Calculated properties

According to DFT (LDA), monoclinic Al12As9Sb2P (Pm, No. 6) (remark: doubtful: it includes the strain energy of another functional's geometry) has an energy of mixing from Al4As3Sb and Al4As3P in the Pmm2 structure of 3.973 meV/atom.